TbCrO4 (space group I4122); r2SCAN+U and HSE06; stiffness matrix element C11 240 GPa; stiffness matrix element C12 60.6 GPa; stiffness matrix element C13 92.1 GPa; stiffness matrix element C33 327 GPa; stiffness matrix element C44 50.1 GPa; stiffness matrix element C66 15.8 GPa